Computed values

With DFT-PBE, we obtain for NbInS4 (space group No. 65) (under 6 GPa pressure) a longest In–neighbour distance in the first coordination sphere of 2.492 Å and a relative change in volume ΔV/V0 of -7.812 %.

With DFT-r2SCAN, we obtain for In3Cu2 (space group No. 12) (under 7.5 GPa pressure) a longest In–neighbour distance in the first coordination sphere of 2.698 Å and a relative change in volume ΔV/V0 of -8.711 %.

With DFT-r2SCAN, we obtain for InPO4 (space group No. 62) (+2.4% axial strain in the [010] direction) a longest In–neighbour distance in the first coordination sphere of 2.312 Å and a mean transverse strain ε_trans of -0.591 %.

With DFT-PBE, we obtain for In2GaAl4P7 (space group Imm2) (-0.5% biaxial strain in the (001) plane) a longest In–neighbour distance in the first coordination sphere of 2.560 Å and a strain along the (001) plane normal of 0.486 %.

Calculations on orthorhombic InLiSe2 with DFT-PBEsol yield a longest In–neighbour distance in the first coordination sphere of 2.598 Å.

With DFT-PBE, we obtain for ordered In0.75Ga0.25P0.25Sb0.75 (space group No. 25) (+1.2% axial strain in the [001] direction) a longest In–neighbour distance in the first coordination sphere of 2.841 Å and a mean transverse strain ε_trans of -0.397 %.

With DFT-PBE, we obtain for ordered In0.8Al0.2P (space group No. 44) (-2.4% isotropic strain within the (100) plane) a longest In–neighbour distance in the first coordination sphere of 2.556 Å and a strain along the (100) plane normal of 1.708 %.

With DFT-r2SCAN, we obtain for GaInZnTe4 (space group No. 5) (-3% isotropic strain within the (001) plane) a longest In–neighbour distance in the first coordination sphere of 2.794 Å and a strain along the (001) plane normal of 1.574 %.

Calculations on In3Ag3Au2 (space group No. 25) (-1.5% axial strain in the [100] direction) with DFT-PBEsol yield a longest In–neighbour distance in the first coordination sphere of 3.127 Å and a mean transverse strain ε_trans of 0.535 %.

Calculations on In2GaAs3 (space group No. 63) (under 3 GPa pressure) with DFT-PBEsol yield a longest In–neighbour distance in the first coordination sphere of 2.775 Å and a relative change in volume ΔV/V0 of -5.770 %.

With DFT-PBEsol, we obtain for ordered In0.6Ga0.4N (space group No. 8) (+1.5% axial strain in the [010] direction) a longest In–neighbour distance in the first coordination sphere of 2.176 Å and a mean transverse strain ε_trans of -0.437 %.

With DFT-r2SCAN, we obtain for GaIn5As6 (space group No. 8) (+3.6% isotropic strain within the (001) plane) a longest In–neighbour distance in the first coordination sphere of 2.727 Å and a strain along the (001) plane normal of -1.919 %.

Calculations on ordered In0.4Ga0.4Al0.2As (space group No. 8) (+0.5% axial strain in the [001] direction) with DFT-r2SCAN yield a longest In–neighbour distance in the first coordination sphere of 2.642 Å and a mean transverse strain ε_trans of -0.166 %.

Calculations on ordered Sc0.75In0.25N (space group No. 11) (-1.5% axial strain in the [100] direction) with DFT-r2SCAN yield a longest In–neighbour distance in the first coordination sphere of 2.325 Å and a mean transverse strain ε_trans of 0.329 %.

With DFT-PBE, we obtain for ordered In0.75Ga0.25P (space group No. 8) (-0.5% isotropic strain within the (100) plane) a longest In–neighbour distance in the first coordination sphere of 2.592 Å and a strain along the (100) plane normal of 0.246 %.

Calculations on In2Si2O7 (space group No. 12) (-1.5% isotropic strain within the (100) plane) with DFT (LDA) yield a longest In–neighbour distance in the first coordination sphere of 2.209 Å and a strain along the (100) plane normal of 1.395 %.